Simulation summary

## gas-phase dissociation YH(OMe)2 → YH(OMe) + OCH3
ωB97M-V//ωB97X-D3(BJ) results
remark: not checked against measurements
D_0: 4.96 eV

## GaN (gallium nitride) (P6_3mc), arsenic replacing nitrogen at the prismatic stacking fault on the (11-20) plane, with a shift of 1/2[1-101], charge 0
PBEsol on r2SCAN geometries results
remark: not checked against measurements
ΔE_seg (site adjacent to the fault plane, nearest position, negative = segregation favored): -0.423 eV

## adsorbed Cl adatom on a free-standing single puckered layer of SnS
rev-vdW-DF2 results
ground-state charge for electron chemical potential at midgap: -1 e

## reaction Ru(CH2CHCH2)2(cod)* → Ru(CH2CHCH2)(CH2CCH2)(cod)* + H* on Ru(0001), cod: 1,5-cyclooctadiene
harmonic transition-state theory on optB88-vdW//rev-vdW-DF2 results
remark: the same calculation in rev-vdW-DF2 missed its lab check on barriers; a bond is so stretched that an adsorbate may be little more than its pieces; it probably has a faster way to split
common logarithm of the rate constant of the back reaction in s⁻¹ per site, at 300 °C and unit coverages: -6.2

## β-Si3N4(0001) surface with 6.0 NH2 groups and 6.0 NH groups per nm², etch step (*N)2(*NH)Si(SH) + H2O(g) → (*N)2Si(OH)(SH)···*NH2 (H2O adding across the Si-N back bond (to *NH)), 1.50 nm² cell
transition-state theory on HSE06-D3(BJ)//r2SCAN+rVV10 with a CCSD(T) cluster correction results
remark: r2SCAN+rVV10 missed its lab check on barriers
log10(r/s⁻¹) for barrier crossing per vacant site from the gas at 1 Torr and 25 °C: -25.5
log10(r/s⁻¹) for barrier crossing per vacant site from the gas at 1 Torr and 250 °C: -13.9
log10(r/s⁻¹) for barrier crossing per vacant site from the gas at 1 Torr and 600 °C: -7.6
log10 of the rate constant in s⁻¹ for reaction from the adsorbed state at 25 °C: -21.0
log10 of the rate constant in s⁻¹ for reaction from the adsorbed state at 250 °C: -6.9
log10 of the rate constant in s⁻¹ for reaction from the adsorbed state at 600 °C: 0.5

## a-GaZnO (Ga:Zn = 1:5), O atom (bonded to 4 Zn; 3.74 Å from the defect) at an O vacancy holding two H (charge +2; as one H on metal and a hydroxyl; the missing O was bonded to 4 Zn; nearest metals Zn at 2.1 Å, Zn at 2.2 Å, Zn at 2.3 Å, Zn at 2.8 Å and Zn at 3.7 Å)
HSE06 on r2SCAN geometries results
remark: such values missed their lab check; a learned potential made the glass
¹⁷O quadrupole coupling constant (C_Q): -3.39 MHz

## gas-phase reaction WCp2H2 → WCpH2 + Cp
a collision-limit estimate on CCSD(T)//PBE0-D3(BJ) results
remark: not checked against measurements; a ground state's spin is unsure
log10 of an upper bound on the high-pressure rate constant in s⁻¹ at 200 °C: -38.3
log10 of an upper bound on the high-pressure rate constant in s⁻¹ at 300 °C: -27.7
log10 of an upper bound on the high-pressure rate constant in s⁻¹ at 400 °C: -20.3

## Ti5Si3 (pentatitanium trisilicide) (P6_3/mcm), interstitial nickel (Ni_i) diffusion
RPBE on r2SCAN geometries results
remark: not checked against measurements
migration energy along [001]: 0.26 eV
barrier to long-range 3D migration: 2.24 eV
solution energy at the highest saddle point, relative to bulk Ni: 0.73 eV